Computed values

- Ag<sub>2</sub>HgSnTeSe<sub>3</sub> in Cm, No. 8: r²SCAN theoretical density 6.326 g/cc, average nearest-neighbor distance 2.632 Å, lattice parameter a 8.763 Å, cell length b 8.614 Å, c lattice constant 7.597 Å, conventional unit cell angle β 124.6 °
- Zr<sub>2</sub>Ga in P6<sub>3</sub>/mmc, No. 194: r²SCAN theoretical density 6.993 g/cc, average nearest-neighbor distance 2.846 Å, lattice parameter a 4.861 Å, c lattice constant 5.853 Å, mean distance between the gallium site and the 11 closest atoms 3.024 Å
- Zr<sub>2</sub>TiSn in P4/mmm, No. 123: r²SCAN theoretical density 6.956 g/cc, average nearest-neighbor distance 3.053 Å, mean Ti–neighbor distance (12 nearest neighbors) 3.089 Å, mean Zr–neighbor distance (12 nearest neighbors) 3.089 Å
- Ta<sub>2</sub>HfB<sub>6</sub> in P6/mmm, No. 191: r²SCAN theoretical density 11.96 g/cc, average nearest-neighbor distance 2.002 Å, lattice parameter a 5.379 Å, c lattice constant 3.352 Å, mean distance between the hafnium site and the 12 closest atoms 2.461 Å
- YAg<sub>2</sub>Zn<sub>2</sub> in I4/mmm, No. 139: GGA-PBEsol theoretical density 7.757 g/cc, average nearest-neighbor distance 2.624 Å, lattice parameter a 4.054 Å, c lattice constant 11.34 Å, mean distance between the yttrium site and the 16 closest atoms 3.297 Å
- zinc tin arsenide in R3m, No. 160: r²SCAN theoretical density 5.478 g/cc, average nearest-neighbor distance 2.509 Å, lattice parameter a 4.153 Å, c lattice constant 20.33 Å, shortest Sn nearest-neighbor distance 2.569 Å [measured: ZnSnAs2 (chalcopyrite, I-42d): density = 5.53 g/cm³ (pycnometric)]
- LaNiB<sub>2</sub> in Amm2, No. 38: GGA-PBEsol theoretical density 6.066 g/cc, average nearest-neighbor distance 2.008 Å, lattice parameter a 4.151 Å, cell length b 4.835 Å, c lattice constant 5.980 Å, mean distance between the lanthanum site and the 14 closest atoms 3.015 Å
- MgAu<sub>2</sub>S<sub>4</sub> in I4<sub>1</sub>/a, No. 88: r²SCAN theoretical density 6.689 g/cc, average nearest-neighbor distance 2.395 Å, lattice parameter a 6.708 Å, c lattice constant 12.06 Å, mean distance between the sulfur site and the 3 closest atoms 2.459 Å